DFT results

At the r2SCAN+rVV10 level, defect chalcopyrite mercury indium selenide shows a CBM effective mass of 0.12 mₑ.
At the r2SCAN+rVV10 level, RbZnRuBr6 (space group P312, trigonal) shows a CBM effective mass of 5.30 mₑ.
At the r2SCAN+U level, YScCr2O6 (space group R3, rhombohedral) shows a CBM effective mass of 3.60 mₑ.
According to r2SCAN+U, CsV2O5 (space group P21/c, monoclinic) has a CBM effective mass of 16.00 mₑ.
At the r2SCAN+rVV10 level, KAg2NbBr8 (space group P-1, triclinic) shows a CBM effective mass of 0.87 mₑ.
According to r2SCAN+U, TmCrO4 (space group I4122) has a CBM effective mass of 4.10 mₑ.
According to r2SCAN, VMo2S4 (space group C2/c, monoclinic) has a CBM effective mass of 2.80 mₑ.
At the r2SCAN level, luzonite-type InGa3N4 shows a CBM effective mass of 0.14 mₑ.
At the r2SCAN level, Rb2LiCoH6 (space group P-3m1) shows a CBM effective mass of 1.60 mₑ.
According to r2SCAN+rVV10, Y6RuI10 (space group P-1, triclinic) has a CBM effective mass of 7.30 mₑ.
At the r2SCAN level, K2PbCr2O8 (space group R-3m) shows a CBM effective mass of 2.00 mₑ.
According to r2SCAN+U, NaCo2TeO6 (space group R3, rhombohedral) has a CBM effective mass of 5.70 mₑ.